Q: What does DFT-PBEsol give for tetragonal (P42/nmc) HfO2 with La on 3.12% of the cation sites, Gd on 3.12% of the cation sites and compensating vacancies on 1.56% of the O sites (stress-free, one quasi-random Hf30LaGdO63 cell) (remark: the same calculation in r2SCAN+rVV10 missed its lab check; the tetragonal cell is distorted, and is tetragonal only on average)?
A: The energy referenced to the polar Pca21 structure is 18.1 meV per formula unit.

Q: What does HSE06 on r2SCAN+rVV10 geometries give for indium and tantalum co-doped ZrO2, monoclinic P21/c polymorph, 12.5% and 12.5% of cation sites respectively (stress-free, one quasi-random Zr24In4Ta4O64 cell) (remark: not checked against measurements)?
A: The energy referenced to the polar Pca21 structure is -49.6 meV per formula unit.

Task: estimate the DFT (LDA) result for the P21/c monoclinic phase of ZrO2 with Sb dopants at 18.8% of cation sites and charge-neutralizing O vacancies at 4.69% of sites (stress-free, one quasi-random Zr26Sb6O61 cell) (remark: not checked against measurements).
Answer: energy referenced to the polar Pca21 structure 5.9 meV per formula unit

Q: What does DFT-PBEsol give for scandium and tantalum co-doped HfO2, monoclinic P21/c polymorph, 6.25% and 6.25% of cation sites respectively (stress-free, one quasi-random Hf28Sc2Ta2O64 cell) (remark: not checked against measurements)?
A: The energy referenced to the polar Pca21 structure is -61.4 meV per formula unit.

Q: What does DFT-r2SCAN give for antipolar orthorhombic (Pbca) ZrO2 with Cd on 6.25% of the cation sites and compensating vacancies on 3.12% of the O sites (stress-free, one quasi-random Zr30Cd2O62 cell) (remark: not checked against measurements)?
A: The energy referenced to the polar Pca21 structure is -12.6 meV per formula unit.

Q: What does r2SCAN+rVV10 give for the P21/c monoclinic phase of Hf0.5Zr0.5O2 with Sm dopants at 12.5% of cation sites and charge-neutralizing O vacancies at 3.12% of sites (stress-free, one quasi-random Hf14Zr14Sm4O62 cell) (remark: not checked against measurements; the polar phase is strongly distorted)?
A: The energy referenced to the polar Pca21 structure is -9.2 meV per formula unit.

Q: What does r2SCAN+rVV10 give for tetragonal P42/nmc ZrO2 with Al and Ta substituting 3.12% and 3.12% of the cations, respectively (stress-free, one quasi-random Zr30AlTaO64 cell) (remark: this method missed its lab check)?
A: The energy referenced to the polar Pca21 structure is 11.9 meV per formula unit.

Q: What does r2SCAN+rVV10 give for m-HfO2 (space group P21/c) with substitutional V at 3.12% of cation sites and N at 1.56% of anion sites (stress-free, one quasi-random Hf31VO63N cell) (remark: not checked against measurements)?
A: The energy referenced to the polar Pca21 structure is -45.1 meV per formula unit.